First-principles data

Formula, Symmetry, System, Theory, Remark, Result, experiment
CoGe, Pnma, -, DFT (r2SCAN), -, bulk modulus 149 GPa, -
Ti₃W₂B₄C₄, R-3m, -, DFT (PBEsol), -, D_calc 8.40 g cm⁻³; E_compound − E_competing phases 240 meV atom⁻¹; density of states at the Fermi level 0.06 per eV per atom, -
Mn₃Fe₄Co₉, Pm-3m, -, DFT (r2SCAN), -, "largest atom-resolved magnetic moment 3.35 μB; net magnetization 2.37 T; absolute DOS spin polarization at E_F 42 %; lowest energy among non-FM spin configurations, referenced to FM 209 meV per magnetic atom", -
SrCdSiSe4, Ama2, "(110) surface, against: water", DFT (r2SCAN), -, semilocal ionization energy 5.98 eV; electron affinity at the semilocal level 3.43 eV, -
TiTa2Sb, P4/nmm, -, DFT (r2SCAN), -, D_calc 10.83 g cm⁻³; E_compound − E_competing phases 157 meV atom⁻¹; cohesive energy 5.94 eV per atom; density of states at the Fermi level 0.91 per eV per atom, -
Hf₂Ti₇VN₁₀, Pm, -, DFT (r2SCAN), -, bulk modulus 278 GPa, -
Ta₄V₂Re₄O₂₉, C2, -, r2SCAN+rVV10, -, cell volume per atom 13.3 Å³/atom, -
PdSe(101) surface, P4₂/m, -, DFT (r2SCAN), -, surface energy γ 0.77 J/m^2, -
Na₂ZnP₂O₇, P4₂/mnm, -, DFT (r2SCAN), -, D_calc 3.11 g cm⁻³; E_compound − E_competing phases 9 meV atom⁻¹; cohesive energy 4.86 eV per atom, -
Cr₂Si₉C₉P₄, P3m1, -, hybrid DFT (HSE06), -, cell volume per atom 11.3 Å³/atom, -
ZnGa₂SnAs₄, I-4, -, hybrid DFT (HSE06), -, calculated bandgap 0.95 eV, -
LiMgRhSn, F-43m, -, r2SCAN+rVV10, -, cell volume per atom 16.0 Å³/atom, -
KPdSe, P21/c, -, hybrid DFT (HSE06), -, calculated direct gap E_g^dir 1.01 eV; calculated E_gap with SO coupling 0.74 eV, -
La2Rh3Al, R-3m, -, DFT (r2SCAN), -, D_calc 8.86 g cm⁻³; E_compound − E_competing phases 39 meV atom⁻¹; cohesive energy 5.52 eV per atom; density of states at the Fermi level 0.37 per eV per atom, -
CaPtSiO5, P-1, -, DFT (r2SCAN), -, E_compound − E_competing phases 46 meV atom⁻¹, -
Ni₃Ga₃Pb, P-3m1, -, DFT (r2SCAN), -, cell volume per atom 15.7 Å³/atom, -
Nb₇C₆, R-3, -, DFT (r2SCAN), -, D_calc 7.62 g cm⁻³; E_compound − E_competing phases 6 meV atom⁻¹; cohesive energy 7.67 eV per atom; density of states at the Fermi level 0.38 per eV per atom, -
Co₂Pt₅Cu, I4/mmm, -, DFT (r2SCAN), -, bulk modulus 234 GPa, -
Na2Th3Ge3, P63/mcm, (10-10) surface, r2SCAN+rVV10, -, surface energy γ 0.95 J/m^2, -
fergusonite LaNbO₄, -, -, DFT (r2SCAN), -, static dielectric constant ε_0 24.0, "static permittivity = 20 (ceramic, at microwave frequency)"
Y₇Ir₁₆SbO₄₈, P-31m, -, DFT (r2SCAN), -, bulk modulus 147 GPa, -
Dy₆H, P-31m, -, DFT (r2SCAN), 4f moments left out; the magnetic order is undecided, largest atom-resolved magnetic moment 0.13 μB; net magnetization 0.19 T; absolute DOS spin polarization at E_F 22 %, -
ordered LiGa₀.₂₅Al₀.₇₅TeSe, P1, -, an optimally tuned hybrid (PBE-based), -, optimally tuned short-range exact-exchange fraction 36.3 %; quadratic spread of the Wannier function used to tune the functional 2.80 Å², -
Ni₅Al₆O₈(AsO₄)₄, C2/m, -, r2SCAN+U, -, calculated direct gap E_g^dir 3.16 eV; calculated E_gap with SO coupling 3.16 eV, -